formula & space group & case & theory & result \\
\hline
AgAuSn & F-43m & - & DFT (r2SCAN) & unit cell dimension a 6.448 Å \\
Fe$_{4}$PtPd$_{2}$Ni$_{3}$ (110) surface & P4mm, no. 99 & 5.5 Å film & DFT (PBEsol) & work function φ 4.89 eV \\